{"formula": "the gas-phase dissociative ionization e⁻ + Co(allyl)(CO)2 → Co(allyl)(CO)⁺ + CO + 2 e⁻", "xc": "CCSD(T)//ωB97X-D3(BJ)", "remark": "not checked against measurements; some of this molecule's thresholds have a large triples correction", "thermodynamic threshold (T = 0 K) [eV]": 9.02}
{"formula": "the gas-phase dissociative ionization e⁻ + MgCp(SMe) → MgCp + SMe⁺ (rearranged) + 2 e⁻", "xc": "ωB97M-V//ωB97X-D3(BJ)", "remark": "not checked against measurements", "thermodynamic threshold (T = 0 K) [eV]": 11.20}
{"formula": "gas-phase dissociative electron attachment e⁻ + ScEt2(OH) → ScEt2⁻ + OH", "xc": "r²SCAN-D4//ωB97X-D3(BJ)", "remark": "not checked against measurements", "thermodynamic threshold (T = 0 K) [eV]": 4.88}
{"formula": "gas-phase dissociative ionization e⁻ + GaMe3(thf) → GaMe3 + THF⁺ + 2 e⁻", "case": "thf: tetrahydrofuran", "xc": "ωB97M-V//ωB97X-D3(BJ)", "remark": "not checked against measurements", "thermodynamic threshold (T = 0 K) [eV]": 9.85}
{"formula": "gas-phase dissociative electron attachment e⁻ + VCp(OH) → VCp + OH⁻", "xc": "ωB97M-V//ωB97X-D3(BJ)", "remark": "not checked against measurements", "thermodynamic threshold (T = 0 K) [eV]": 3.77}
{"formula": "dissociative attachment of an electron to the isolated 1:1 pyridine adduct of WOCl₄ to give the WOCl₄⁻ anion and free pyridine", "case": "py: pyridine", "xc": "r²SCAN-D4//ωB97X-D3(BJ)", "remark": "not checked against measurements", "thermodynamic threshold (T = 0 K) [eV]": -2.38}
{"formula": "gas-phase dissociative electron attachment e⁻ + LaCl3(PMe3) → LaCl3⁻ + PMe3", "xc": "ωB97M-V//ωB97X-D3(BJ)", "remark": "not checked against measurements", "thermodynamic threshold (T = 0 K) [eV]": -0.13}
{"formula": "gas-phase ion-pair formation e⁻ + BH(iPr)2 → BH(iPr)⁺ (rearranged) + iPr⁻ + e⁻", "xc": "PBE0-D3(BJ)//ωB97X-D3(BJ)", "remark": "not checked against measurements", "thermodynamic threshold (T = 0 K) [eV]": 11.00}
{"formula": "gas-phase dissociative electron attachment e⁻ + PMe2(OiPr) → PMe(OiPr)⁻ + CH3", "xc": "PBE0-D3(BJ)//ωB97X-D3(BJ)", "remark": "not checked against measurements", "thermodynamic threshold (T = 0 K) [eV]": 2.53}
{"formula": "reaction MoCl₄(OH)(g) + e⁻ → MoCl₃(OH)(g) + Cl⁻(g)", "xc": "CCSD(T)//ωB97X-D3(BJ)", "remark": "not checked against measurements; some of this molecule's thresholds have a large triples correction", "thermodynamic threshold (T = 0 K) [eV]": -1.30}
{"formula": "gas-phase dissociative electron attachment e⁻ + SnCl2(NMe2) → SnCl2⁻ + NMe2", "xc": "CCSD(T)//ωB97X-D3(BJ)", "remark": "not checked against measurements", "thermodynamic threshold (T = 0 K) [eV]": -0.53}
{"formula": "fragmentation of the vapor-phase THF complex AlCl₃(C4H8O) on electron capture into a AlCl₃⁻ ion and a THF molecule", "case": "thf: tetrahydrofuran", "xc": "CCSD(T)//ωB97X-D3(BJ)", "remark": "not checked against measurements", "thermodynamic threshold (T = 0 K) [eV]": 0.30}
{"formula": "gas-phase dissociative ionization e⁻ + CoCp(CO)(OH2) → CoCp(CO)⁺ + H2O + 2 e⁻", "xc": "r²SCAN-D4//ωB97X-D3(BJ)", "remark": "not checked against measurements; a ground state's spin is unsure", "thermodynamic threshold (T = 0 K) [eV]": 7.88}
{"formula": "gas-phase dissociative electron attachment e⁻ + InMe2(NEtMe) → InMe2 + NEtMe⁻", "xc": "CCSD(T)//ωB97X-D3(BJ)", "remark": "not checked against measurements", "thermodynamic threshold (T = 0 K) [eV]": 2.17}
{"formula": "the gas-phase dissociative ionization e⁻ + SnH(OMe)3 → SnH(OMe)2 + OCH3⁺ (rearranged) + 2 e⁻", "xc": "CCSD(T)//ωB97X-D3(BJ)", "remark": "not checked against measurements", "thermodynamic threshold (T = 0 K) [eV]": 10.57}
{"formula": "gas-phase ion-pair formation e⁻ + Cr(C2Me2)(CO)4 → Cr(C2Me2)(CO)3⁻ + CO⁺ + e⁻", "case": "C2Me2: 2-butyne", "xc": "r²SCAN-D4//ωB97X-D3(BJ)", "remark": "not checked against measurements", "thermodynamic threshold (T = 0 K) [eV]": 13.79}